Crystal & Space group & System & Theory & Remark & Result & experiment \\
\hline
SrFeNO$_2$ & P4/mmm & - & DFT-PBEsol & - & DOS within ~0.2 eV of E$_F$ 0.438 states/eV per atom; spin polarization near the Fermi level -8.50 %; highest spin moment of any atom 2.060 μB & - \\
Cd4SSe2Te & Pm & - & PET-OMat-S+D3(BJ) (machine-learned potential) & without LO-TO splitting & highest Γ-point phonon frequency 263 cm⁻¹ & - \\
molybdenum mononitride (MoN) & I4/mmm & - & PBE+D3(BJ) & - & mass density 8.023 g/cm3; ⟨d$_{NN}$⟩ 2.072 Å; lattice parameter a 2.842 Å; lattice parameter c 11.27 Å; min. NN distance for Mo 2.072 Å & MoN (hexagonal): density 9.2 g/cm³ (298 K) \\
CsKMgS$_2$ & P$\bar{4}$m2 & - & PET-OMAD-S (machine-learned potential) & - & heat of formation -0.9 eV/atom & - \\
InGaSSe & P$\bar{6}$m2 & - & PBE+D3(BJ) & - & direction-averaged hole mass m$_h$ (harmonic mean) 0.400 m0; Hill-averaged shear modulus G$_H$ 18.09 GPa; polycrystalline Young's modulus (Hill) 45.09 GPa; elastic modulus C$_{11}$ 80.86 GPa; elastic modulus C$_{12}$ 24.91 GPa & - \\
sodium antimony disulfide (NaSbS$_2$) & R$\bar{3}$m & - & DFT-PBEsol & - & elastic modulus C$_{33}$ 64.63 GPa; elastic modulus C$_{44}$ 26.94 GPa; ν (Hill average) 0.252; polycrystalline longitudinal sound velocity 4.652 km/s; transverse elastic wave velocity in the polycrystal 2.680 km/s; Θ$_D$ (elastic) 314.4 K & - \\
HfMn$_6$Sn$_6$ & P6/mmm & +1.5% uniaxial strain along [0001], other dimensions held & PET-OMat-S (machine-learned potential) & - & strain energy per atom 2.361 meV per atom; axial stress under uniaxial loading (tensile positive) 2.789 GPa & - \\
RuFe3C4 & R3 & -1.5% biaxial strain in the (11-20) plane & DFT (LDA) & doubtful: the gap is so narrow that the bands may be inverted & m$_e$* 1.34 m0 & - \\
MoFe$_2$B$_4$ & Immm & +1.5% biaxial strain in the (100) plane & DFT-PBE & - & computed energy band gap 0.0 eV & - \\
MnFeNi$_2$ & Pmmm & - & DFT-PBEsol & - & mass density 8.730 g/cm3; ⟨d$_{NN}$⟩ 2.461 Å; lattice parameter a 2.480 Å; unit-cell parameter b 3.532 Å; lattice parameter c 4.955 Å; ⟨d⟩ from the Ni site to its 12 NNs 2.485 Å & - \\
La$_2$FeAlO$_6$ & Fm$\bar{3}$m & - & MACE-MPA-0 (machine-learned potential) & - & bulk modulus 163 GPa & - \\
Ge3C2S2 & P3 & - & DFT (LDA) & - & DOS within ~0.4 eV of E$_F$ 0.176 states/eV per atom & - \\